Simulation summary

SiO2(101) (α-cristobalite, 4.9 single silanols/nm²), reaction Zr-O-H* + Zr(NMe2)4 → Zr-O-Zr(NMe2)3* + HNMe2 (next cycle's ligand exchange; following O-H* + ZrCl4 → O-ZrCl3* + HCl and then O-ZrCl3* + H2O → O-ZrCl2(OH)* + HCl and then O-ZrCl2(OH)* + H2O → O-ZrCl(OH)2* + HCl and then O-ZrCl(OH)2* + H2O → O-Zr(OH)3* + HCl; the grafted Zr is bonded to one O and one OH of the surface), cell area 1.63 nm² by r²SCAN+rVV10 => vibrational zero-point contribution to the energy barrier from the adsorbed state -0.03 eV, zero-point energy correction to the transition-state energy relative to the separated reactants 0.03 eV, ΔZPE of adsorption prior to reaction 0.06 eV, ZPE contribution to ΔE_rxn (separated products relative to separated reactants) 0.09 eV
clean GaAs(001) with the β2(2×4) reconstruction, reaction AsH2C(CH3)3(g) → AsHC(CH3)3* + H* (dissociative adsorption) at the two atoms of one dimer (bare As and bare As), topmost dimer, cell area 2.55 nm² by r²SCAN+rVV10 (remark: the adsorbed state is at another site) => ZPE shift of the forward reaction barrier, from the adsorbed state -0.08 eV, zero-point vibrational energy (ZPVE) correction to the adsorption energy of the reactant before it reacts 0.01 eV